Calculated properties

crystal  space group  system  theory  remark  result
orthorhombic perovskite CaVO3  -  (100) surface, 8.0 Å film  DFT (PBEsol)  -  magnetic moment per atom 0.1 μB/atom
rhombohedral Cu3Co  R-3m  -  DFT (r2SCAN)  -  unit-cell edge length a 5.084 Å; c lattice constant 6.219 Å; density 8.931 g/cm³; average nearest-neighbor distance 2.540 Å; mean bond length at the Co site for 12-fold coordination 2.541 Å
rhombohedral Cd2Hg2STe3  R3m  (11-20) surface, 6.7 Å film  hybrid DFT (HSE06)  -  theoretical smallest direct gap 1.704 eV
hexagonal ordered Ta0.5Nb0.5N  P-6m2  (11-20) surface, 7.3 Å film  vdW-DF-cx  doubtful: it includes the strain energy of another functional's geometry  γ_surf 3.6 J/m^2
LaYRuCu  F-43m  (110) surface, 12.2 Å film  vdW-DF3-opt1  -  density of states N(E) averaged over approximately E_F ± 0.2 eV 0.651 states/eV per atom
cubic ZrMnCu4  F-43m  -  DFT (r2SCAN)  -  volume per atom 14 Å³ per atom
monoclinic Sc4GeCBi  P2_1/m  neutral Ge_i center, 28-atom cell, from the pure elements  DFT (r2SCAN)  -  formation energy 0.7 eV
monoclinic ZnCdSb2Te4Cl2  C2/m  -  HISS  -  m_e* 0.22 m_0
BiSb2GaSe6  Cm  sheet, 3 layers  rVV10  doubtful  CBM depth below vacuum 5.1 eV
Na2ThAg2Se4  C2/m  -  DFT (r2SCAN)  -  volume per atom 25 Å³ per atom
fcc RuH  -  -  HISS  -  density of states N(E) averaged over approximately E_F ± 0.2 eV 0.406 states/eV per atom; average Fermi velocity 7.921 10⁵ m/s
spinel MnFe2O4  Fd-3m  Pt_Fe center, 1 in 8  SCAN+rVV10  -  density of states N(E) averaged over approximately E_F ± 0.4 eV 0.360 states/eV per atom; spin polarization around the Fermi energy -33.40 %; total spin moment m_s of the cell 53.99 Bohr magnetons; maximum atom-resolved spin moment 4.523 Bohr magnetons
CoPt3  Pm-3m  Zr substituting for Co, 1 in 8  DFT (r2SCAN)  -  density of states N(E) averaged over approximately E_F ± 0.4 eV 0.774 states/eV per atom; spin polarization around the Fermi energy -12.55 %; maximum atom-resolved spin moment 2.321 Bohr magnetons
tetragonal NbFe4Pt5  P4/mmm  (101) surface, 10.8 Å film  MGGAC  -  density of states N(E) averaged over approximately E_F ± 0.2 eV 0.594 states/eV per atom; spin polarization around the Fermi energy -37.29 %; maximum atom-resolved spin moment 3.414 Bohr magnetons
tetragonal Sc2Ge  P4/nmm  (001) surface, 14.8 Å film  r²SCAN+rVV10  -  work function 3.1 eV
trigonal NbMo3SSe7  P3m1  neutral V_Mo center (site 2 of 3), 36-atom cell  HSE03  -  density of states N(E) averaged over approximately E_F ± 0.4 eV 0.332 states/eV per atom
Cd4Zn2Se5Te  Cm  neutral Zn vacancy (next to 3 Se and 1 Te), 36-atom cell, from the pure elements  DFT (PBEsol)  -  formation energy 3.0 eV
rhombohedral Ni2PbPtO6  R3  -  DFT (LDA)  -  density of states N(E) averaged over approximately E_F ± 0.4 eV 0.450 states/eV per atom; spin polarization around the Fermi energy -25.67 %; maximum atom-resolved spin moment 1.100 Bohr magnetons
orthorhombic Co5B2Si  Fmmm  Pt_Co center (3-fold site), 1 in 20  hybrid DFT (HSE06)  doubtful: the cells may be in different spin or electronic states, so their differences needn't come from the stated change  substitution energy E_sub -0.7 eV
hexagonal Ti5Si3  P6_3/mcm  Lu_Ti center (8-fold site), 1 in 20  mBEEF  doubtful: it includes the strain energy of another functional's geometry  substitution energy E_sub 1.8 eV
tetragonal MnNi2Cu  I4/mmm  (100) surface, 5.4 Å film  DFT (PBEsol)  -  γ_surf 2.4 J/m^2
Nb8Fe  Fmmm  (001) surface, 20.5 Å film  MACE-MPA-0 (machine-learned potential)  -  γ_surf 2.2 J/m^2
Mg3RhAg2  -  (101)-oriented film, about 9 Å thick (on the ordered crystal's own axes), with Zn for the outermost Ag  DFT (PBEsol)  -  average nearest-neighbor distance 2.686 Å; separation of the outermost nuclei along the surface normal 8.166 Å; substituent–host nearest-neighbor distance in the film 2.493 Å
trigonal YZr3Al8  P3m1  neutral V_Al center (site 2 of 4), 36-atom cell  DFT (r2SCAN)  -  density of states N(E) averaged over approximately E_F ± 0.4 eV 0.534 states/eV per atom
Zr2TiMnS6  R3  neutral S vacancy (site 2 of 2), 30-atom cell  DFT (PBEsol)  -  mean radial shift ⟨Δr⟩ of the defect's first neighbours (negative if inward) 0.250 Å; largest host-atom relaxation distance 0.379 Å
tetragonal Ni5Pt3Si4  I-42m  -  r²SCAN+rVV10  -  enthalpy of formation -0.5 eV/atom
half-Heusler ScNiSb  F-43m  (110) surface, 10.7 Å film  DFT (LDA)  -  valence band maximum below the vacuum level 3.8 eV
rhombohedral CdZn3Sn2O8  R-3m  neutral Cd_Zn center, 28-atom cell, from the pure elements  PET-OMat-S (machine-learned potential)  -  formation energy 0.9 eV
tetragonal Pd3NiCu2  P4/mmm  (110) surface, 4.1 Å film  DFT (r2SCAN)  -  theoretical energy band gap 0.0 eV
rhombohedral LaAgAl4Ge2  R-3m  (10-10) surface, 4.9 Å film  DFT (LDA)  -  work function 4.5 eV
BaGa2O4  Cc  -  hybrid DFT (HSE06)  -  unit-cell edge length a 7.466 Å; lattice parameter b 13.54 Å; c lattice constant 5.865 Å
rhombohedral LuTlPo2  R-3m  -  hybrid DFT (HSE06)  doubtful: it includes the strain energy of another functional's geometry  enthalpy of formation -1.0 eV/atom